HSE06 hybrid DFT predicts that CaLaNb2O3N3 (Pm) has a total magnetic moment per atom of 0.00 μB/atom.
r2SCAN meta-GGA gives tetragonal Cu$_{2}$Be$_{7}$SnTe$_{10}$ (P$\bar{4}$2$_{1}$m) a total magnetic moment per atom of 0.00 μB/atom.
r2SCAN+U predicts that monoclinic Cs$_{3}$NiO$_{3}$ (P2$_{1}$/c) (remark: the magnetic order is undecided) has a total magnetic moment per atom of 0.00 μB/atom.
r2SCAN meta-GGA predicts that tetragonal LiGaGe$_{2}$N$_{4}$ (I$\bar{4}$) has a total magnetic moment per atom of 0.00 μB/atom.
r2SCAN+rVV10 predicts that Ca3SnTe4 (Pm-3m) has a total magnetic moment per atom of 0.00 μB/atom.
r2SCAN+rVV10 predicts that rock-salt AgCl (Fm-3m) has a total magnetic moment per atom of 0.00 μB/atom.
r2SCAN meta-GGA gives tetragonal CaCo$_{2}$Si$_{2}$ (I4/mmm) a total magnetic moment per atom of 0.00 μB/atom.
r2SCAN meta-GGA predicts that cubic Cs$_{2}$PtSn$_{12}$ (Fm$\bar{3}$) has a total magnetic moment per atom of 0.00 μB/atom.